amorphous InGaZnO4 cooled from the melt at 270 K/ps, O atom (bonded to 2 In and 1 Ga; 2.98 Å from the defect) at an O vacancy holding two H (charge 0; as two H on metals; the missing O was bonded to 2 In, 1 Ga and 1 Zn; nearest metals Ga at 1.8 Å, In at 2.2 Å, In at 2.3 Å, Zn at 2.3 Å and In at 3.6 Å) | HSE06 on r2SCAN geometries (remark: such values missed their lab check; a learned potential made the glass) | quadrupole coupling C_Q of ¹⁷O 5.35 MHz